Calculated properties

| formula | symmetry | system | theory | tensile surface stress averaged over directions [N/m] |
|---|---|---|---|---|
| rhombohedral AlScCO | R-3m | (0001) surface plane, outermost layer a half layer of Sc, subsurface O | r2SCAN | -4.5 |
| monoclinic Al2Ba3Se6 | C2/c | (11-1) surface plane, outermost layer Se, subsurface Ba | r²SCAN+rVV10 | 0.3 |
| scheelite-type potassium pertechnetate | I4_1/a | (001) surface plane, outermost layer 2 O, subsurface KTc | r2SCAN | 0.3 |
| TiW | Pmmn | (010) surface, ending in TiW over TiW | r2SCAN | 1.5 |
| Sc5O7 | C2/m | (101) surface, ending in O over O and O | r2SCAN | 1.7 |
| orthorhombic Sn3CuCa | Cmmm | (131) surface plane, outermost layer CuSn3, subsurface 2 Ca | r2SCAN | 0.5 |
| trigonal VAlInF6 | P312 | (11-20) surface plane, outermost layer F, subsurface F and F | r²SCAN+U | 0.1 |
| orthorhombic PdZr | Cmcm | (021) surface plane, outermost layer Pd, subsurface Zr | r2SCAN | 2.1 |
| wurtzite magnesium selenide | P6_3mc | (21-30) surface plane, outermost layer MgSe, subsurface MgSe | r²SCAN+rVV10 | 0.2 |
| SrCo2As2 | I4/mmm | (101) surface, ending in As over Co | r2SCAN | 0.3 |
| TaTe4 | P4/mcc | (210) surface, ending in Te over Te, half a plane of Te and Te | r²SCAN+rVV10 | 0.2 |
| tetragonal CuNi3 | P4/mmm | (102) surface plane, outermost layer CuNi3, subsurface CuNi3 | r2SCAN | 2.1 |
| orthorhombic AgTaO7Se2 | Cmcm | (110) surface plane, outermost layer O, subsurface a half layer of Ag, Se and 3 O | r²SCAN+rVV10 | -0.2 |
| tetragonal Os4CeB4 | P4_2/n | (001) surface plane, outermost layer Os2B2, subsurface Ce | r2SCAN | 2.5 |
| monoclinic CuCa | P2_1/m | (101) surface plane, outermost layer Cu, subsurface 4 Ca | r2SCAN | 0.6 |
| hexagonal Ga3PtNb2 | P6_3/mmc | (10-11) surface plane, outermost layer a half layer of Pt, subsurface 2 Ga | r2SCAN | 1.9 |
| orthorhombic In2IrBa | Cmcm | (001) surface plane, outermost layer In, subsurface BaIr | r2SCAN | 0.6 |
| tetragonal ScNdSb | I4/mmm | (001) surface plane, outermost layer Nd, subsurface Sb | r²SCAN+rVV10 | 0.4 |
| C17H9Cl2NO3Pb | P-1 | (11-1) surface, ending in H (out of C2HCl) over C, 2 H, 2 C, 2 C, OH, C2Cl (out of C2HCl) and Cl | r²SCAN+rVV10 | 0.0 |
| SmTl3 | Pm-3m | (110) surface, ending in half a plane of Tl over SmTl | r2SCAN | 1.0 |
| hexagonal CuBaP | P6_3/mmc | (0001) surface plane, outermost layer a half layer of Ba, subsurface CuP | r2SCAN | 0.8 |
| trigonal AgSbTeO6 | P-31c | (10-12) surface plane, outermost layer 2 O, subsurface 2 O and SbTe | r2SCAN | 0.5 |
| zincblende cadmium selenide | F-43m | (110) surface plane, outermost layer CdSe, subsurface CdSe | r²SCAN+rVV10 | 0.3 |
| CsCl-type RhMg | Pm-3m | (111) surface plane, outermost layer a half layer of Rh, subsurface Mg | r2SCAN | 1.2 |